[r2SCAN+rVV10] orthorhombic (Pca2_1) HfO2(001) ferroelectric capacitor with Ir(110) electrodes at zero bias, 8 cation planes thick, fcc Ir strained to fit the film, abrupt single-domain model, polarization counted from cubic fluorite, polarized from bottom to top, with one O moved from the film's outermost layer into the electrode at the bottom interface, one per 79 Å², neutral cell, planes counted from the interface that the polarization points away from (remark: not checked against measurements): out-of-plane polar cation-anion offset in cation plane 2 = 0.30 Å, out-of-plane polar cation-anion offset in cation plane 3 = 0.31 Å, out-of-plane polar cation-anion offset in cation plane 4 = 0.31 Å, out-of-plane polar cation-anion offset in cation plane 5 = 0.31 Å, out-of-plane polar cation-anion offset in cation plane 6 = 0.32 Å, out-of-plane polar cation-anion offset in cation plane 7 = 0.33 Å
[r2SCAN+rVV10] orthorhombic (Pca2_1) HfO2(001) ferroelectric capacitor with Mo(110) electrodes at zero bias, 8 cation planes thick, bcc Mo strained to fit the film, abrupt single-domain model, polarization counted from cubic fluorite, polarized from bottom to top, with one O moved from the film's outermost layer into the electrode at the top interface, one per 79 Å², neutral cell, planes counted from the interface that the polarization points away from (remark: not checked against measurements): out-of-plane polar cation-anion offset in cation plane 2 = 0.27 Å, out-of-plane polar cation-anion offset in cation plane 3 = 0.29 Å, out-of-plane polar cation-anion offset in cation plane 4 = 0.29 Å, out-of-plane polar cation-anion offset in cation plane 5 = 0.29 Å, out-of-plane polar cation-anion offset in cation plane 6 = 0.30 Å, out-of-plane polar cation-anion offset in cation plane 7 = 0.30 Å
[r2SCAN+rVV10] MFM capacitor at V = 0 (film: Pca21 Hf0.5Zr0.5O2 (001), both electrodes: TiN (111) with Ti termination), 8 cation planes thick, ordered alloy, rock-salt TiN strained to fit the film, abrupt single-domain model, polarization counted from cubic fluorite, polarized from bottom to top, with one added O atom between cation planes 6 and 7 from the bottom, one per 79 Å², neutral cell, planes counted from the interface that the polarization points away from (remark: not checked against measurements; the film became distorted at an interface): out-of-plane polar cation-anion offset in cation plane 2 = 0.26 Å, out-of-plane polar cation-anion offset in cation plane 3 = 0.27 Å, out-of-plane polar cation-anion offset in cation plane 4 = 0.27 Å, out-of-plane polar cation-anion offset in cation plane 5 = 0.28 Å, out-of-plane polar cation-anion offset in cation plane 6 = 0.28 Å, out-of-plane polar cation-anion offset in cation plane 7 = 0.17 Å